1. surface reaction CH₃CHCH_ads → CH₂CHCH_ads + H_ads on single-crystal Ir(100): harmonic transition-state theory on rev-vdW-DF2 (remark: this method missed its lab check on barriers) log10 of the rate constant of the forward reaction in s⁻¹ at 200 °C 9.0, log10 of the rate constant of the forward reaction in s⁻¹ at 300 °C 9.6, log10 of the rate constant of the forward reaction in s⁻¹ at 400 °C 10.0, log10 of the reverse rate constant in s⁻¹ at 300 °C, per site at unit coverages 3.7
2. reaction cyclo[C(CH3)N(CH3)SiN(CH3)]* → SiN(C(CH3)(NCH3))(CH3)* on Ni/Si-terminated NiSi(010) (axes b < a < c): harmonic transition-state theory on r2SCAN+rVV10//rev-vdW-DF2 (remark: the same calculation in rev-vdW-DF2 missed its lab check on barriers) log10 of the rate constant of the forward reaction in s⁻¹ at 200 °C 10.9, log10 of the rate constant of the forward reaction in s⁻¹ at 300 °C 11.2, log10 of the rate constant of the forward reaction in s⁻¹ at 400 °C 11.5, log₁₀ of the backward rate constant kb (s⁻¹) at 300 °C 5.9
3. elementary step Al(acac)(CH₃)₂* → Al(CH₃)₂* + acac* on Mo(111), acac: acetylacetonate: harmonic transition-state theory on r2SCAN+rVV10//rev-vdW-DF2 (remark: the same calculation in rev-vdW-DF2 missed its lab check on barriers) log10 of the rate constant of the forward reaction in s⁻¹ at 200 °C 6.0, log10 of the rate constant of the forward reaction in s⁻¹ at 300 °C 7.2, log10 of the rate constant of the forward reaction in s⁻¹ at 400 °C 8.1, log10 of the reverse rate constant in s⁻¹ at 300 °C, per site at unit coverages 6.5
4. the reaction SiH3I* → SiH2I* + H* on Co/Si-terminated CoSi2(110): harmonic transition-state theory on r2SCAN+rVV10//rev-vdW-DF2 (remark: the same calculation in rev-vdW-DF2 missed its lab check on barriers; it probably has a faster way to split) log10 of the rate constant of the forward reaction in s⁻¹ at 200 °C 13.0, log10 of the rate constant of the forward reaction in s⁻¹ at 300 °C 13.1, log10 of the rate constant of the forward reaction in s⁻¹ at 400 °C 13.1, log10 of the reverse rate constant in s⁻¹ at 300 °C, per site at unit coverages 11.8, log10 γ at 300 °C, γ = reaction probability per gas-surface collision 0.0